DFT results

formula	space group	system	method	remark	result
Al4 Ge2 Lu2 Ru1	I4/mmm	-	DFT-r2SCAN	-	volumetric mass density 7.03 g/cm^3; formation energy with respect to competing phases 4 meV per atom; cohesive energy (E_coh) 4.81 eV atom⁻¹; density of states at the Fermi energy 0.36 per eV per atom
Ga2 Ni3 Tm1	P6/mmm	(30-31)-oriented surface	DFT-r2SCAN	on (30−31), with the saddle 0.87 eV below the gas	ΔE‡_diss from H2S(g) (r²SCAN) 0.00 eV
LiPrO2	P21/c	-	r2SCAN (on a learned potential's structures, which DFT didn't relax again where its forces were small, with any size correction from that potential's own relaxations)	-	activation energy for oxygen migration by the vacancy mechanism along the most favourable path 0.69 eV
β-Al2TiO5	Cmcm	-	G0W0 with the Bethe-Salpeter equation (from r2SCAN)	-	lowest direct exciton energy (G0W0+BSE) 4.71 eV; calculated Eb of the optical-gap exciton 1.25 eV